Simulation summary

r2SCAN meta-GGA run on Pt₈Co₂Fe (C2/m, No. 12) finished: ρλ along the worst axis = 17.2 ×10⁻¹⁶ Ω m², spin polarisation of the current = 24 %
r2SCAN meta-GGA run on MoNi (Cmcm) finished: ρλ along the worst axis = 16.3 ×10⁻¹⁶ Ω m²
r2SCAN meta-GGA run on Au₆BaSb₄ (P6̄, No. 174) finished: ρλ along the worst axis = 33.0 ×10⁻¹⁶ Ω m²
r2SCAN meta-GGA run on In₂ZnLa₆ (P6̄2m, No. 189) finished: ρλ along the worst axis = 47.6 ×10⁻¹⁶ Ω m², spin polarisation of the current = 5 %